## triclinic ordered Ge0.4Si0.6 [P-1], In incorporated on the Ge sublattice (In_Ge) (next to 2 Ge and 2 Si), 1 in 16
PET-MAD-S 1.6 (machine-learned potential) results
substitution energy: 0.73 eV

## orthorhombic PtNiSi2 [Pmn21], (100) facet, 7.0 Å film
SevenNet-0 (machine-learned potential) results
surface energy: 1.04 J/m²

## TiPtSi2 [Pmn21], (100) surface, 6.0 Å film
GGA-PBEsol results
density of states within about 0.2 eV of the Fermi level: 0.622 states/eV per atom

## antifluorite Na2S [Fm-3m], (111) facet, 7.5 Å film
PBE+D3 results
ionization potential: 3.75 eV

## tetragonal SnPb3O4 [I4mm], two-dimensional crystal, 3 layers
DFT-LDA results
calculated band gap: 0.84 eV

## ZnGeN2 [P3m1], (11-20) surface, 9.6 Å film
PET-MAD-S 1.6 (machine-learned potential) results
surface energy: 1.29 J/m²

## WSiC2 [R3m], B substituting for Si, 1 in 7
MACE-MPA-0 (machine-learned potential) results
substitution energy: 1.03 eV

## orthorhombic Cu2SO4 [Fddd], neutral antisite S on the Cu sublattice (S_Cu), 28-atom cell
r2SCAN+D3(BJ) results
mean outward shift of the defect site's first shell of neighbours: 0.158 Å
largest shift of a host atom: 1.106 Å

## MnP-type PtSi, (010) facet, 5.4 Å film
DFT-LDA results
work function: 4.93 eV
measured: PtSi (Pnma): work function = 5.4 eV (approximate mid-value of reported values)

## oP10-FeB4, (010) facet, 7.9 Å film
r2SCAN+rVV10 results
remark: doubtful
work function: 5.75 eV

## θ-Al2O3 [C2/m], (100) facet, 5.8 Å film
BLYP results
ionization potential: 6.82 eV

## 2H-SnS2 [P-3m1], two-dimensional crystal, 1 layer
DFT-LDA results
electron affinity: 5.53 eV
measured: SnS2 (P-3m1): electron affinity = 4.2 eV

## orthorhombic SnPb3SSe2Te [Pmmm], neutral antisite Pb on the S sublattice (Pb_S), 32-atom cell, from the pure elements
rSCAN results
remark: doubtful: it includes the strain energy of another functional's geometry
defect formation energy: 3.07 eV

## hexagonal Hf2S [P63/mmc]
MACE-MPA-0 (machine-learned potential) results
energy of formation: -1.04 eV per atom

## rhombohedral CdInAlO4 [R3m]
GGA-PBEsol results
mean electron mass: 0.20 electron masses

## MgCdZn3Se5 [Imm2]
BLYP results
mean electron mass: 0.11 electron masses